Calculated properties

compound; case; theory; remark; ¹⁷O QCC (C_Q) [MHz]
a-InGaZnO4 (low density, 5.53 g/cc); O atom (bonded to 4 In at 2.13 to 2.43 Å), defect-free, quenched sample 3; LAK on r2SCAN geometries; "such values missed their lab check; a learned potential made the glass"; 3.17